1. Ru in place of one Co atom 0.9 Å below the Co/Si-terminated CoSi(100) surface: rev-vdW-DF2 signed vertical distance of Ru above the clean slab's top atoms -0.78 Å, off-site relaxation distance of ruthenium 0.08 Å, shortest Ru–Si distance 2.38 Å, shortest Ru–Co distance 2.73 Å, QTAIM charge of Ru -0.88 e, maximum displacement of the host atoms 0.10 Å
2. Ru substituting for one Si atom in the outermost atomic layer of Si-terminated CoSi2(111), relaxed Ru position: off-site: rev-vdW-DF2 signed vertical distance of Ru above the clean slab's top atoms -2.18 Å, off-site relaxation distance of ruthenium 2.18 Å, shortest Ru–Si distance 2.44 Å, shortest Ru–Co distance 2.64 Å, QTAIM charge of Ru -0.73 e, maximum displacement of the host atoms 0.31 Å
3. Ru in place of one Nb atom 4.1 Å below the Si-terminated NbSi2(10-12) surface: rev-vdW-DF2 signed vertical distance of Ru above the clean slab's top atoms -4.18 Å, off-site relaxation distance of ruthenium 0.06 Å, shortest Ru–Si distance 2.57 Å, QTAIM charge of Ru -0.58 e, maximum displacement of the host atoms 0.09 Å
4. Ru in place of one Al atom 4.0 Å below the Al-terminated Al3Ti(110) surface: rev-vdW-DF2 signed vertical distance of Ru above the clean slab's top atoms -3.94 Å, off-site relaxation distance of ruthenium 0.03 Å, shortest Ru–Ti distance 2.67 Å, shortest Ru–Al distance 2.79 Å, QTAIM charge of Ru -1.88 e, maximum displacement of the host atoms 0.06 Å
5. Ru in place of one Al atom 2.8 Å below the Al-terminated RuAl(100) surface: rev-vdW-DF2 (remark: magnetic, but relaxed without spin) signed vertical distance of Ru above the clean slab's top atoms -2.88 Å, off-site relaxation distance of ruthenium 0.07 Å, interatomic distance between Ru and the closest other Ru 2.56 Å, shortest Ru–Al distance 2.89 Å, QTAIM charge of Ru -0.10 e, maximum displacement of the host atoms 0.05 Å
6. single ruthenium solute atom on a substitutional site 3.6 Å below the (100) surface of copper: rev-vdW-DF2 signed vertical distance of Ru above the clean slab's top atoms -3.56 Å, off-site relaxation distance of ruthenium 0.00 Å, shortest Ru–Cu distance 2.56 Å, QTAIM charge of Ru -0.21 e, maximum displacement of the host atoms 0.07 Å
7. Al/Co-terminated CoAl(110) with one Co atom 2.1 Å below the surface replaced by Ru: rev-vdW-DF2 signed vertical distance of Ru above the clean slab's top atoms -2.10 Å, off-site relaxation distance of ruthenium 0.04 Å, shortest Ru–Al distance 2.49 Å, shortest Ru–Co distance 2.81 Å, QTAIM charge of Ru -2.46 e, maximum displacement of the host atoms 0.06 Å
8. single ruthenium solute atom on a substitutional site 2.3 Å below the (111) surface of palladium: rev-vdW-DF2 (remark: magnetic, but relaxed without spin) signed vertical distance of Ru above the clean slab's top atoms -2.27 Å, off-site relaxation distance of ruthenium 0.00 Å, shortest Ru–Pd distance 2.72 Å, QTAIM charge of Ru 0.36 e, maximum displacement of the host atoms 0.05 Å